{"compound": "Ca2ZrO4", "space_group": "I4/mmm", "method": "DFT (PBEsol)", "hole mass (harmonic mean over directions) [m_e]": 1.363}
{"compound": "CaHgPH", "space_group": "No. 166", "method": "DFT (PBEsol)", "hole mass (harmonic mean over directions) [m_e]": 0.272, "shear modulus (Hill average) [GPa]": 37.19, "Young's modulus (Hill average) [GPa]": 91.90, "elastic constant C11 [GPa]": 121.6, "elastic constant C12 [GPa]": 43.57}
{"compound": "Li₄ZnP₂", "space_group": "No. 166", "method": "DFT (PBEsol)", "hole mass (harmonic mean over directions) [m_e]": 0.622}
{"compound": "selenium monosulfide", "space_group": "No. 1", "system": "at 6 GPa", "method": "DFT-LDA", "hole mass (harmonic mean over directions) [m_e]": 0.270}
{"compound": "Al₇P₄Sb₃", "space_group": "No. 146", "system": "-3% biaxial strain in the (11-20) plane, other dimensions held", "method": "DFT (PBEsol)", "hole mass (harmonic mean over directions) [m_e]": 0.334, "energy relative to the unstrained cell [meV/atom]": 24.23, "mean in-plane stress, positive in tension [GPa]": -5.695}
{"compound": "Mg2BeCd3Se6", "space_group": "P3m1", "method": "r2SCAN meta-GGA", "hole mass (harmonic mean over directions) [m_e]": 0.414}
{"compound": "silver tetracyanoborate", "space_group": "No. 215", "system": "-0.8% uniaxial strain along [001]", "method": "DFT-LDA", "remark": "doubtful", "hole mass (harmonic mean over directions) [m_e]": 5.518}
{"compound": "rock-salt CsF", "space_group": "Fm-3m", "method": "DFT-LDA", "hole mass (harmonic mean over directions) [m_e]": 1.567}
{"compound": "wolframite-type InVO4", "space_group": "P2/c", "system": "+2.4% biaxial strain in the (001) plane, other dimensions held", "method": "r2SCAN meta-GGA", "hole mass (harmonic mean over directions) [m_e]": 1.387, "energy relative to the unstrained cell [meV/atom]": 13.98, "mean in-plane stress, positive in tension [GPa]": 8.394}
{"compound": "AlB4N5", "space_group": "I-4", "system": "-3% uniaxial strain along [001]", "method": "GFN1-xTB (tight binding)", "hole mass (harmonic mean over directions) [m_e]": 0.914, "energy relative to the unstrained cell [meV/atom]": 8.483, "uniaxial stress, positive in tension [GPa]": -12.98}
{"compound": "KNiO₆I", "space_group": "No. 149", "system": "+2.4% uniaxial strain along [0001]", "method": "mTASK", "remark": "doubtful", "hole mass (harmonic mean over directions) [m_e]": 4.683}
{"compound": "LuSeO3F", "space_group": "P-1", "method": "r2SCAN meta-GGA", "hole mass (harmonic mean over directions) [m_e]": 2.013}
{"compound": "Ti₂Si₅C₇", "space_group": "No. 160", "system": "-1.5% biaxial strain in the (0001) plane", "method": "r2SCAN meta-GGA", "hole mass (harmonic mean over directions) [m_e]": 0.834, "energy relative to the unstrained cell [meV/atom]": 8.054, "mean in-plane stress, positive in tension [GPa]": -7.829}
{"compound": "PbN3I", "space_group": "P21/m", "method": "DFT (PBEsol)", "remark": "doubtful", "hole mass (harmonic mean over directions) [m_e]": 0.630}
{"compound": "C₂H₆Br₅SeTa", "space_group": "No. 36", "system": "+1.6% biaxial strain in the (100) plane, other dimensions held", "method": "optB88-vdW", "hole mass (harmonic mean over directions) [m_e]": 2.747}
{"compound": "Mg₃Zn₃S₄Se₂", "space_group": "No. 156", "system": "+2% uniaxial strain along [1-100], other dimensions held", "method": "r2SCAN meta-GGA", "hole mass (harmonic mean over directions) [m_e]": 0.504, "energy relative to the unstrained cell [meV/atom]": 2.645, "uniaxial stress, positive in tension [GPa]": 1.955}